## regular Si-O bond adjacent to the HfSiO$_4$/Si(001) interface, 0.1 Å into the Si from interface 1, the upper (001) face of Si against HfSiO4, total charge 0, reaction: among the atoms of Si-O + H2O, a step that breaks O-H and forms Si-O and O-H
HSE06 results
remark: one path at one site in one model; a more direct path may be much lower; not checked against measurements
apparent activation energy relative to the separated neutral site and gas-phase H$_2$O: 1.65 eV

## a 5-atom Zn cluster on bare ZrN(100), lowest form found, unreacted with the surface
r²SCAN+rVV10 results
remark: this method missed its lab check; a larger cell may hold a lower, longer shape
energy per atom to break the cluster up completely into isolated adatoms on the surface: 0.34 eV
per-atom energy with the bulk metal as zero: 0.42 eV
average energy per atom needed to remove all atoms of the cluster from the surface to vacuum as free atoms: 1.27 eV
binding energy relative to separate adsorbed clusters of 3 and 2 atoms (positive if bound): 0.84 eV

## added W atom in a-LaAlO$_3$, net charge +3, Fermi energy at midgap, cell average over ground-state sites
r²SCAN+rVV10 on r²SCAN geometries results
remark: not checked against measurements; a learned potential made the glass
E$_{sol}$ vs. bulk W: 1.73 eV
solution energy relative to a free W atom: -6.62 eV

## α-Ga$_2$O$_3$ (R-3c) with a 6.25% Zr fraction on the Ga sublattice (2.6×10²¹ cm⁻³), without spin-orbit coupling, periodic arrangement of neutral dopant atoms, undoped bulk r2SCAN cell dimensions
r2SCAN results
remark: the same calculation in HSE06 missed its lab check
electron effective mass from the plasma frequency (undoped host, rigid bands, same n): 0.538 mₑ
unscreened plasmon energy of the undoped host at matched electron density in the rigid-band approximation (RBA): 2.58 eV